{"compound": "cubic CaCo₃V₄O₁₂", "space_group": "Im3̄", "system": "Co_V⁰ defect, 40 atoms per supercell, pure elements as reference", "method": "r2SCAN+rVV10", "remark": "doubtful: the run may have ended in a false, metastable or unconverged electronic or spin state", "ΔE_f [eV]": 4.2}
{"compound": "tetragonal TiAg₃Zn₁₂", "space_group": "P4/mmm", "system": "V_Ag⁰ defect (site 2 of 2), 32 atoms per supercell, pure elements as reference", "method": "HSE06", "remark": "doubtful: it includes the strain energy of another functional's geometry", "ΔE_f [eV]": 0.7}
{"compound": "monoclinic KGeF₂Cl", "space_group": "P2₁/m", "system": "Kᵢ⁰ defect, 40 atoms per supercell, pure elements as reference", "method": "r2SCAN", "ΔE_f [eV]": 0.0}
{"compound": "rhombohedral YLuSc₂O₆", "space_group": "R3", "system": "V_O⁰ defect (site 2 of 2), 40 atoms per supercell, pure elements as reference", "method": "MACE-MPA-0+D3(BJ) (machine-learned potential)", "ΔE_f [eV]": 6.6}
{"compound": "orthorhombic InGaAl₂P₄", "space_group": "P222₁", "system": "V_In⁰ defect, 32 atoms per supercell, pure elements as reference", "method": "r2SCAN", "ΔE_f [eV]": 4.6}
{"compound": "trigonal SnSiGe₂", "space_group": "P3m1", "system": "V_Ge⁰ defect (next to 1 Si and 3 Sn), 32 atoms per supercell, pure elements as reference", "method": "PBEsol+D3(BJ)", "remark": "doubtful", "ΔE_f [eV]": 1.1}
{"compound": "triclinic CaAu₁₀Cu₂", "space_group": "P1̄", "system": "V_Au⁰ defect (12-fold site), 26 atoms per supercell, pure elements as reference", "method": "r2SCAN", "ΔE_f [eV]": 0.8}
{"compound": "tetragonal Sc₄AgZn₅", "space_group": "P4/mmm", "system": "Hᵢ⁰ defect, 40 atoms per supercell, pure elements as reference", "method": "vdW-DF3-opt2", "remark": "doubtful: it includes the strain energy of another functional's geometry", "ΔE_f [eV]": -0.2}
{"compound": "BaAgGa6", "space_group": "P4/mmm", "system": "neutral Ag vacancy, 32-atom cell, from the pure elements", "method": "r2SCAN", "ΔE_f [eV]": 0.6}
{"compound": "monoclinic Ga₆AlAs₄Sb₃", "space_group": "Cm", "system": "V_As⁰ defect (site 3 of 4), 42 atoms per supercell, pure elements as reference", "method": "r2SCAN-L", "remark": "doubtful: it includes the strain energy of another functional's geometry", "ΔE_f [eV]": 3.2}
{"compound": "tetragonal Be₁₂Mo", "space_group": "I4/mmm", "system": "V_Mo⁰ defect, 52-site supercell, μ_Mo at the Mo-rich limit", "method": "r2SCAN+SOC", "remark": "doubtful: it includes the strain energy of another functional's geometry", "ΔE_f [eV]": 3.6}
{"compound": "WMo3Fe8", "space_group": "P3m1", "system": "neutral Fe vacancy (site 1 of 4), 36-atom cell, from the pure elements", "method": "PBEsol", "remark": "doubtful", "ΔE_f [eV]": 2.6}